Calculated properties

[PET-OMAD-S (machine-learned potential)] hexagonal ordered Hg0.5Zn0.5Se (space group P6_3mc): ΔEf = -0.41 eV/atom
[PET-OMAD-S (machine-learned potential)] Heusler LiAg2Sn (space group Fm-3m), Pt substituting for Ag, 1 in 16: substitutional energy = -0.65 eV
[r2SCAN] monoclinic ordered Hf2.5Zr0.5AlN (space group Cm) (remark: doubtful: it includes the strain energy of another functional's geometry): ΔEf = -1.09 eV/atom
[LDA] Zr3CN2 (space group P-3m1): density of states N(E) averaged over approximately EF ± 0.4 eV = 0.302 states/eV per atom
[PET-OMAD-S (machine-learned potential)] trigonal AlIn2Ga3Sb6 (space group P31m): bulk elastic modulus = 45 GPa
[PBEsol] orthorhombic ordered Sn0.25Ge0.5Si0.25O2 (space group Imm2), Ge-site B (B_Ge) (site 2 of 2), with 16.7% boron: lattice parameter a = 6.230 angstrom, length of lattice vector b = 6.337 angstrom, lattice parameter c = 5.931 angstrom, mean dopant–neighbour distance over the 6 closest atoms = 1.909 angstrom, relative change in volume per atom = 0.439 %
[PBEsol] (110)-oriented cubic TlI surface, film 5.9 angstroms in thickness: surface energy = 0.11 J/m²
[PBEsol] GeSiO4 (space group Cmmm), (010) surface, 15.3 Å film: surface energy = 1.19 J/m²